According to r²SCAN+rVV10, the (20-1) surface of Cu2Ga2TeS3 (C2) has a semilocal EA of 4.21 eV and an IE (semilocal DFT) of 5.19 eV.
At the r²SCAN+rVV10 level, the (0001) facet of Rb₂SnAs₂Se₆ (P-3, #147) shows a semilocal EA of 3.01 eV and an IE (semilocal DFT) of 3.87 eV.
According to r²SCAN+rVV10, the (010) facet of LaBi₅O₉ (lanthanum bismuth oxide) (Cm, #8) (remark: a learned potential puts a cut that couldn't be used 0.21 J/m² lower; the crystal distorts in a learned potential) has a semilocal EA of 3.12 eV and an IE (semilocal DFT) of 4.62 eV.
At the r2SCAN level, the (01-12) facet of GdScO₂ (gadolinium scandium oxide) (R-3m, #166) shows a semilocal EA of 2.52 eV and an IE (semilocal DFT) of 3.02 eV.
At the r2SCAN level, the (001) facet of ordered Sc₀.₁₂₅Al₀.₈₇₅N (Cm, #8) (remark: from the mean of two faces 1.8 eV apart; about 0.4 eV more on a face of like energy) shows a semilocal EA of 0.89 eV and an IE (semilocal DFT) of 5.55 eV.
At the r²SCAN+rVV10 level, the (100) facet of ordered ZnTe₀.₅Se₀.₅ (P-4m2, #115) shows a semilocal EA of 3.99 eV and an IE (semilocal DFT) of 5.49 eV.
According to r²SCAN+rVV10, the (110) facet of chalcopyrite copper gallium telluride has a semilocal EA of 3.98 eV and an IE (semilocal DFT) of 4.76 eV.
According to r²SCAN+rVV10, the (100) surface of Ba2Bi2O5 (P21/c) has a semilocal EA of 2.70 eV and an IE (semilocal DFT) of 4.96 eV.
According to r²SCAN+rVV10, the (001) facet of Nd₅As₂O₁₀Cl (C2/m, #12) (remark: 4f levels left out) has a semilocal EA of 2.15 eV and an IE (semilocal DFT) of 5.74 eV.
According to r²SCAN+rVV10, the (130) surface of Ca4ZnO5 (I4) has a semilocal EA of 0.63 eV and an IE (semilocal DFT) of 4.53 eV.
At the r²SCAN+rVV10 level, the (110) facet of chalcopyrite copper aluminum ditelluride shows a semilocal EA of 3.31 eV and an IE (semilocal DFT) of 4.98 eV.
According to r²SCAN+rVV10, the (0001) facet of hexagonal perovskite Ba₅Ta₄O₁₅ has a semilocal EA of 1.58 eV and an IE (semilocal DFT) of 5.16 eV.
At the r²SCAN+rVV10 level, the (100) facet of AgBiOTe (P4/nmm, #129) (remark: about 0.6 eV more on a face of like energy) shows a semilocal EA of 3.93 eV and an IE (semilocal DFT) of 4.30 eV.
According to r²SCAN+rVV10, the (01-12) facet of Al₂(CN₂)₃ (R-3c, #167) has a semilocal EA of 3.70 eV and an IE (semilocal DFT) of 7.09 eV.
According to r²SCAN+rVV10, the (100) facet of SrCu₂O₂ (strontium copper oxide) (I4₁/amd, #141) has a semilocal EA of 1.75 eV and an IE (semilocal DFT) of 3.78 eV.
At the r2SCAN level, the (010) facet of Mg₂ZrO₄ (magnesium zirconium oxide) (Pbam, #55) shows a semilocal EA of 2.20 eV and an IE (semilocal DFT) of 6.58 eV.